Compound  Symmetry  Case  Functional  Remark  Result
scandium monotelluride (ScTe)  P63/mmc  -  revPBE  -  near-Fermi-level density of states (DOS, window half-width ≈ 0.4 eV) 0.646 states/eV per atom
WSiC2  P3m1  Ta-for-W substitution (site 1 of 2), 1 in 8  DFT-PBEsol  -  near-Fermi-level density of states (DOS, window half-width ≈ 0.4 eV) 0.335 states/eV per atom
Hf3CN2  Fmmm  -  WC  -  near-Fermi-level density of states (DOS, window half-width ≈ 0.4 eV) 0.226 states/eV per atom
HfZr2TaS8  -  neutral S vacancy (site 2 of 4) in a sheet, 24-atom cell  DFT-PBEsol  doubtful  near-Fermi-level density of states (DOS, window half-width ≈ 0.4 eV) 0.408 states/eV per atom
WMoCuAl5  P4/mmm  -  DFT-r2SCAN  -  near-Fermi-level density of states (DOS, window half-width ≈ 0.4 eV) 0.117 states/eV per atom
Ta2WMoP4  Amm2  neutral C interstitial, 24-atom cell  DFT-r2SCAN  -  near-Fermi-level density of states (DOS, window half-width ≈ 0.4 eV) 0.303 states/eV per atom
Hf2TeSe3  P-3m1  Nb-for-Hf substitution (next to 4 Se and 2 Te), 25% Nb  DFT-r2SCAN  -  near-Fermi-level density of states (DOS, window half-width ≈ 0.4 eV) 0.304 states/eV per atom
Be10HfZr  P6/mmm  neutral Hf-on-Be antisite (site 2 of 3), 36-atom cell  r2SCAN+SOC  -  near-Fermi-level density of states (DOS, window half-width ≈ 0.4 eV) 0.254 states/eV per atom
HfZrTiN3  P3m1  P substituting for N (next to 3 Ti and 3 Zr), 1 in 12  DFT-PBEsol  -  near-Fermi-level density of states (DOS, window half-width ≈ 0.4 eV) 0.345 states/eV per atom
NbWS2Se2  P-6m2  Br-for-Se substitution, 12.5% Br  DFT (LDA)  doubtful  near-Fermi-level density of states (DOS, window half-width ≈ 0.4 eV) 0.303 states/eV per atom
WMo4  C2/m  Ta-for-Mo substitution (next to 6 Mo and 2 W), 12.5% Ta  DFT-r2SCAN  -  near-Fermi-level density of states (DOS, window half-width ≈ 0.4 eV) 0.485 states/eV per atom
GaAlNAs  P3m1  neutral As vacancy (next to 3 Al and 1 Ga), 32-atom cell  DFT (LDA)  -  near-Fermi-level density of states (DOS, window half-width ≈ 0.4 eV) 0.146 states/eV per atom
MnVO4  Cmmm  neutral Mn-on-vanadium antisite defect, 24-atom cell  DFT-PBEsol  -  near-Fermi-level density of states (DOS, window half-width ≈ 0.4 eV) 0.411 states/eV per atom; spin polarisation in the vicinity of the Fermi level -24.43 %; total spin magnetic moment of the cell 14.77 μB; maximum atom-resolved spin moment 2.306 μB
TaNbW2  P2/m  Zr substituting for Ta, 25% Zr  LAK  -  near-Fermi-level density of states (DOS, window half-width ≈ 0.4 eV) 0.766 states/eV per atom
GeSi7  R3  neutral Ge vacancy, 32-atom cell  DFT-PBE  -  near-Fermi-level density of states (DOS, window half-width ≈ 0.4 eV) 0.182 states/eV per atom
Fe3CoNi2  Pmmm  Ga substituting for Ni, 1 in 12  DFT-PBE  -  near-Fermi-level density of states (DOS, window half-width ≈ 0.4 eV) 0.949 states/eV per atom; spin polarisation in the vicinity of the Fermi level -42.74 %; total spin magnetic moment of the cell 62.02 μB; maximum atom-resolved spin moment 2.641 μB